| Compound | Symmetry | System | Functional | Remark | Result |
|---|---|---|---|---|---|
| anatase TiO2 (I41/amd) with Cl/(Cl+O) = 1.56% (9.1×10²⁰ cm⁻³) | - | periodic array of neutral dopants, at the undoped r2SCAN lattice, site symmetry m, no spin-orbit coupling | LAK on r2SCAN geometries | the same calculation in HSE06 missed its lab check; another form is close in energy, and other methods may prefer it | computed bandgap shift upon doping, measured between the host-like band edges 0.101 eV |
| regular Hf atom (as a self-trapping site) near the interface of amorphous HfO2 on amorphous In3GaZn2O8 | - | 2.4 Å into the amorphous HfO2 from interface 1, at a site bonded to 6 O | HSE06 hybrid DFT | one site in one model | total spin magnetisation in charge state +2 0.00 μB |
| bare Si0.5Ge0.5(100) in the p(2×2) buckled-dimer reconstruction | - | N atom (bonded to 3 Si, and to Si of the surface) of intact adsorbed trisilylamine, coverage 0.82 per nm² | r2SCAN+rVV10 | one random arrangement of the alloy; at best metastable, as a reacted form is lower | smallest bond length d(N–Si) 1.82 Å; maximum bond distance r_max(N–Si) 1.84 Å; N–Si bond length to the surface 1.97 Å; vertical distance above the highest heavy atom of the adsorbate-free surface 1.3 Å |
| Cu | Fm-3m | randomly placed Ru atoms on Cu sites, 5.8 per 100 lattice sites | r2SCAN on PBEsol geometries | - | approximate relative contribution of copper to the PDOS at EF 70 %; approximate relative contribution of ruthenium to the PDOS at EF 30 % |
| amorphous oxide of Ga and Zn in the atomic ratio 2:1 | - | Ga atom (bonded to 5 O; to 4 O without the defect; 2.40 Å from the defect) at interstitial H (charge +1; as a hydroxyl; nearest metals Ga at 2.3 Å, Ga at 2.4 Å, Ga at 2.6 Å, Ga at 3.3 Å and Ga at 3.3 Å) | r2SCAN meta-GGA | not checked against measurements; a learned potential made the glass; without the cell's charged background, about 0.2 eV higher per unit of positive charge; with the core hole its sign may differ | initial-state Ga 1s core-level shift (CLS) from the mean Ga binding energy in the defect-free film -0.02 eV; initial-state ΔBE(Ga 1s) vs. the same atom without the defect 0.07 eV |
| adlayer of Cp on Al/Cu-terminated θ-CuAl2(101) | - | 1.88 nm² cell | r2SCAN+rVV10//rev-vdW-DF2 | not checked against measurements | integral formation energy per adsorbate at 4.8 nm⁻², CH4(g)/H2(g) references 6.43 eV; integral formation energy per adsorbate at 5.3 nm⁻², CH4(g)/H2(g) references 6.69 eV |
| amorphous oxide of In and Ga in the atomic ratio 1:1 | - | O atom (bonded to 2 In and 1 Ga; 3.49 Å from the defect) at interstitial H (charge +1; as a hydroxyl; nearest metals In at 2.6 Å, In at 2.6 Å, In at 3.0 Å, In at 3.4 Å and In at 3.4 Å) | r2SCAN meta-GGA | such values missed their lab check; a learned potential made the glass | ¹⁷O C_Q 5.58 MHz; electric-field-gradient (EFG) asymmetry η 0.40 |
| a regular Al-O bond near the interface of amorphous Al2O3 on monolayer MoS2 | - | 2.1 Å into the amorphous Al2O3 from interface 1, total charge 0, reaction: among the atoms of Al-O + HF, a step that breaks Al-O, Al-O, Al-O and O-H and forms Al-O, Al-O and O-H | HSE06+D3(BJ) | one path at one site in one model; may include a change elsewhere in the stack; not checked against measurements | ΔEIS vs. neutral site + HF(g) 0.01 eV; final-state energy, EFS, with the bare neutral site and HF in the gas phase as the energy zero -0.33 eV |
| α-cristobalite SiO2(101) with 4.9 single silanols per nm² | - | C atom (in C5H5Mn; bonded to H, 2 C and Mn; one of 5 alike) of the adsorbed product of the step O-H* + MnCp2 → O-Mn(C5H5)* + CpH, coverage 0.61 per nm² | r2SCAN ΔSCF on r2SCAN+rVV10 geometries | not checked against measurements; the product may have lower forms | EB(C 1s) − EB(C 1s of C bonded to 4 H in gas-phase CH4) -1.13 eV; initial-state contribution to the C 1s core-level shift relative to C bonded to 4 H in gas-phase CH4 0.89 eV; screening term in ΔEB(C 1s) relative to C bound to 4 H in CH4(g) -2.02 eV |
| ZnTe | F-43m | vanadium (V, which isn't a vacancy) on Zn's site, with the pure elements as reservoirs | rev-vdW-DF2 with HSE06 band edges | not checked against measurements | defect formation energy with EF halfway between the VBM and CBM 1.67 eV; q minimizing the formation energy E_f(q) at EF = Eg/2 above the VBM 0.00 e |
| polar Pca2₁ Hf0.5Zr0.5O2 containing Ag on 6.25% of cation sites together with compensating O-site vacancies on 4.69% of O sites | - | stress-free, one quasi-random Hf15Zr15Ag2O61 cell, uniform polarization reversal with oxygen crossing the cation planes, through Pbcm | DFT-LDA | the same calculation in r2SCAN+rVV10 missed its lab check; real films switch at far lower fields | intrinsic Ec from the steepest slope of the path (forward) 21.9 MV/cm; intrinsic coercive field from the maximum slope of the switching path, backward 17.4 MV/cm |
| reaction N2* → 2 N* on Al/Cu-terminated η2-CuAl(001) (axes b < c < a) | - | - | r2SCAN+rVV10//rev-vdW-DF2 | not checked against measurements | reaction energy for separately adsorbed reactants and products -0.88 eV |
| amorphous indium gallium zinc oxide with an atomic ratio of In:Ga:Zn = 10:1:1 | - | O atom (bonded to 3 In and 1 Zn; 2.87 Å from the defect) at an O vacancy (charge +2; the missing O was bonded to 2 In and 1 Ga; nearest metals Ga at 2.1 Å, In at 2.4 Å, In at 2.4 Å, Zn at 2.9 Å and In at 3.5 Å) | LAK on r2SCAN geometries | such values missed their lab check; a learned potential made the glass | ¹⁷O C_Q 1.25 MHz |
| planar-constrained layered hexagonal phase of Al0.75Sc0.25N with 2.08% of the cations replaced by Si and 2.08% of the anions by C | - | stress-free, one quasi-random Al35Sc12SiCN47 cell | DFT (PBEsol) | not checked against measurements | unit-cell parameter a 3.396 Å; lattice constant c 4.256 Å |
| luzonite-type Ga0.75Al0.25As | - | Re-on-Al substitution, an ordered alloy | DD-RSH-CAM | spin-orbit coupling matters here, and is left out; less sure for a partly filled d or f shell; a charge may not be stable | (1+/2+) double donor level above the valence band 0.06 eV; (1+/2+) double donor level below the conduction band 1.83 eV |
| amorphous oxide of In and Ga in the atomic ratio 1:2 | - | O atom (bonded to 1 In and 2 Ga; 2.50 Å from the defect) at interstitial H (charge -1; as H on metal; nearest metals In at 1.8 Å, Ga at 2.3 Å, Ga at 2.5 Å, In at 3.0 Å and In at 3.1 Å) | r2SCAN meta-GGA | not checked against measurements; a learned potential made the glass; usually not the lowest form at this charge; without the cell's charged background, about 0.2 eV higher per unit of positive charge; with the core hole its sign may differ | initial-state O 1s core-level shift (CLS) from the mean O binding energy in the defect-free film 0.43 eV; initial-state ΔBE(O 1s) vs. the same atom without the defect -0.17 eV |
| alpha-aluminum(III) oxide | R-3c | vacancy on the Al sublattice complexed with a C-on-Al substitution, charge +2, spin 2, about C1 symmetry, nucleus: O with 4 Al at 1.87 to 1.99 Å, 9.97 Å from the atom with the most spin | DD-PBE0 on HSE06 geometries | the ground state is unsure | ¹⁷O isotropic hyperfine coupling constant -7.26 MHz; anisotropic ¹⁷O hyperfine coupling constant b (A∥ = a + 2b) -5.38 MHz; ¹⁷O nuclear quadrupole coupling e²Qq/h 3.14 MHz; spin-up minus spin-down electron count in the atom's Voronoi cell 0.120 electrons |
| W | Im-3m | Rh migration by the vacancy mechanism, on W's site, paired with a vacancy of W | optB86b-vdW on r2SCAN geometries | the same calculation in r2SCAN missed its lab check on differences between solutes | diffusion activation energy at the equilibrium vacancy concentration 4.37 eV; extrinsic diffusion activation energy (fixed vacancy concentration) 1.09 eV |
| zincite (zinc monoxide) | - | vacancy on the Zn sublattice complexed with a vacancy on the O sublattice, net spin 1 μB at charge +1 and 0 μB at charge 0 | HSE06 hybrid DFT | such energies were too low in their lab check | Eem for electron capture at q = +1 (vertical, if radiative) 1.23 eV; vertical hole photoionization energy of the defect in charge state +1 1.31 eV |
| monoclinic InGaZnO4 (indium gallium zinc oxide) | P2/m | vacancy on the Zn sublattice complexed with an Al-on-Ga substitution, with its cations ordered, net spin 1 μB at charge -1 and 0 μB at charge -2 | DD-r2SCAN + one-dimensional multiphonon theory with HSE06 coupling | one charge is never the lowest (negative U); the carrier changes its orbital on the way; such values missed their lab check badly, and real capture can be far faster | electron-capture cross section of the -1 charge state at 300 K, direct multiphonon process 1.7e-19 cm² |
| o-hafnium(IV) oxide | Pca21 | Ti-on-Hf substitution complexed with a F-on-O substitution, charge 0, spin 1/2, on the O site with 3 Hf at a mean 2.10 Å, about C1 symmetry, nucleus: O with 2 Hf at 2.01 to 2.09 Å and 1 Ti at 2.12 Å, 2.12 Å from the atom with the most spin | HSE06 hybrid DFT | the electron may be partly the host's own | ¹⁷O isotropic hyperfine coupling constant 2.46 MHz; anisotropic ¹⁷O hyperfine coupling constant b (A∥ = a + 2b) -2.04 MHz; ¹⁷O nuclear quadrupole coupling e²Qq/h 1.83 MHz; EFG asymmetry (Vxx − Vyy)/Vzz 0.48; spin-up minus spin-down electron count in the atom's Voronoi cell 0.015 electrons; spin-up minus spin-down p occupation in the atom's PAW sphere 0.002 electrons |
| hydroxyl-covered MgO(111) bearing 13.1 bridge-bonded OH per nm² | - | O atom (bonded to Mo; accepting an H bond from O; one of 2 alike) of intact adsorbed MoO2Cl2, coverage 1.09 per nm² | HSE06 ΔSCF on r2SCAN+rVV10 geometries | not checked against measurements; a bond of the surface opens; less sure, as electrons probably drifted into a level that the hole pulls down | O 1s core-electron binding energy shift (ΔCEBE) relative to O bound to Mo in an isolated MoO2Cl2 molecule -4.09 eV |
| gaseous SiMe2(OMe) | - | name: methoxodimethylsilicon | G0W0@ωB97X-D3(BJ)//ωB97X-D3(BJ) | not checked against measurements | binding energy of occupied level 13, counted from the highest, with levels of like energy grouped 22.2 eV; binding energy of occupied level 14, counted from the highest, with levels of like energy grouped 22.3 eV; binding energy of occupied level 15, counted from the highest, with levels of like energy grouped 22.9 eV; binding energy of occupied level 16, counted from the highest, with levels of like energy grouped 31.0 eV |
| amorphous indium gallium zinc oxide with an atomic ratio of In:Ga:Zn = 2:3:1 | - | 102 O atoms, defect-free, quenched sample 7 | LAK on r2SCAN geometries | such values missed their lab check; a learned potential made the glass | ¹⁷O C_Q magnitude averaged over all sites 3.97 MHz; site-averaged magnitude of the ¹⁷O NMR quadrupolar coupling C_Q (3 sites with 2 metal atoms in the first coordination shell) 4.73 MHz; site-averaged magnitude of the ¹⁷O NMR quadrupolar coupling C_Q (69 sites with 3 metal atoms in the first coordination shell) 4.51 MHz; site-averaged magnitude of the ¹⁷O NMR quadrupolar coupling C_Q (30 sites with 4 metal atoms in the first coordination shell) 2.65 MHz |
| Zr2Al2O7 in the amorphous state | - | one Ne atom, at one cell's bottleneck, in a ring of 2 Al, 3 Zr and 5 O atoms, centred 1.5 Å from the nearest atom of the undisturbed glass, closest contact Ne to O 2.22 Å | PBE0-D3(BJ) on r2SCAN+rVV10 geometries | not checked against measurements; a learned potential made the glass; bonds of the glass change | percolation barrier for permeation through the glass, measured from the free gas 3.34 eV; overall diffusion barrier along the optimal minimum-energy path (MEP) through the glass, referenced to the lowest-energy site 2.29 eV |
| Si(111) whose top-layer Si atoms each carry one F | - | etch step ClF(g) → Cl (on the site's own Si) + F (on the site's own Si), with the surface's Si-Si (the named bond) and Si-F parted, and Si-F formed (the first reaction of ClF near the Si-Si back bond of (*Si)3SiF), 1.15 nm² cell | r2SCAN+rVV10 | - | zero-point energy contribution to the activation energy from the adsorbed state -0.05 eV; ZPE correction to the transition-state energy (vs. separated reactants) -0.02 eV; zero-point correction to the adsorption energy before reaction 0.03 eV; ZPE correction to the reaction energy (separated reactants → product) 0.06 eV |
| atomic O adsorbed on Mo(110) precovered with 2.3 (EtCp) per nm² | - | 1.75 nm² cell | optB88-vdW//rev-vdW-DF2 | the same calculation in rev-vdW-DF2 missed its lab check on clean surfaces; the clean surface's cell may differ in width | weakening of adsorption relative to the clean surface (positive if weaker) -0.01 eV |
| α-gallium mononitride | - | H interstitial complexed with a S-on-N substitution, net spin 0 μB at charge +2 and 1 μB at charge +1 | DD-r2SCAN | one charge is never the lowest (negative U); the pair isn't bound at some charges; from an extrapolated curve; such values missed their lab check | ΔE_rel at q = +1, initial geometry q = +2 0.96 eV; Huang–Rhys S of the final charge state +1 after a vertical transition at the geometry of charge state +2 25 |
| Fe single atom on a free-standing 1H-WSe2 monolayer with a single O-for-Se substitution in the top Se layer | - | at the transition state for passing through | r2SCAN+rVV10 | - | shortest Fe-Se distance 2.48 Å; sheet distortion energy (E_dist) 3.43 eV |
| O vacancy whose neighbors include 2 N in place of 2 O, near the interface of a-HfO2 on a-In2O3 | - | 6.5 Å into the amorphous In2O3 from interface 1 | r2SCAN meta-GGA | one site in one model; shallow levels aren't counted; involves a charge at which two N have bonded as N2 or its anion; the defect moves or rebonds away from this site; includes a wider rearrangement of the stack | charge state stable throughout the band gap of amorphous In2O3 6 e |
| Zr-for-B substitution in a suspended h-BN monolayer | - | - | HSE06 hybrid DFT | depends on the cell's size; a lower bound, as the guest's own compounds aren't counted; not checked against measurements | defect formation energy in the neutral charge state, B-rich limit, hcp Zr reference 4.16 eV; defect formation energy in the neutral charge state, N-rich limit, hcp Zr reference 1.49 eV |
| the aqueous cleavage of the Zn-O bond of Zn(OH)(H2O)2-OSn(OH)3 (a cluster model of an oxide of In, Ga, Zn or Sn, such as IGZO or ITO) by water | - | 3 further explicit waters, in pure water, hydrolysis | B3LYP-D4/C-PCM | this method missed its lab check; the metal has fewer neighbors than in many solids, so may react far more easily than its film; the metal may hold too few waters; ωB97M-V's barriers on metals are below measured ones; forms with a further bridge, which can be much lower, were left out | ΔG at 25 °C from the lower to the upper of the two points defining the ωB97M-V barrier 36.8 kJ mol⁻¹ |